DFT results

monoclinic HfGeSi₄N₈ (space group Pm) by GGA-PBE (remark: doubtful: it includes the strain energy of another functional's geometry) -> energy of mixing from GeSi2N4 and HfSi2N4 in the Pm structure 17.68 meV/atom